Crystal & Symmetry & Case & Functional & Remark & Result \\
\hline
B20 cobalt monosilicide & - & biaxial ε∥ = +3%, (110) plane & PBEsol & - & calculated bandgap energy 0.00 eV \\
Ta2Co & I4/mcm, #140 & uniaxial [110] strain of -1.5% & PBEsol & doubtful: the average over energy may be far from the value at the Fermi level itself, and can even change the other way & N(E) within ~0.2 eV of EF 0.817 states/eV per atom \\
MgCdSnPbS4 & I-4, #82 & - & HSE06 & - & electron effective mass m* 0.51 m_0 \\
aluminum chloride & R-3, #148 & - & rev-vdW-DF2 & - & calculated direct band gap 5.422 eV \\
W4S7Te & P3m1 & - & LDA & doubtful: the gap is so narrow that the bands may be inverted & directional harmonic mean hole mass ⟨1/mh*⟩⁻¹ 1.039 m_0 \\
CaYB2O6 & R-3 & - & rSCAN & doubtful: it includes the strain energy of another functional's geometry & ΔEf -2.99 eV/atom \\
Mg2Ta2O7 & C2/m, #12 & - & SG4 & - & directional harmonic mean hole mass ⟨1/mh*⟩⁻¹ 1.613 m_0 \\
Nb2TiVO8 & Cmmm, #65 & - & PBEsol & - & ΔEf -2.71 eV/atom \\
Pb2I3Br & P-3m1 & on the lattice of Ba2I3Br & MN12-SX & - & electron effective mass m* 0.59 m_0 \\
Na2AgAsS4 & I-4, #82 & - & r2SCAN & - & electron effective mass m* 1.15 m_0 \\
Ag2SnS2Te & Cmc2_1, #36 & - & HSE06 & - & atomic volume 27.5 A^3/atom \\
ordered Na0.5Li0.5BC & P-6m2, #187 & uniaxial [0001] strain of +3% & PBEsol & - & strain energy 4.472 meV per atom; applied uniaxial stress (σ > 0 for tension) 5.758 GPa \\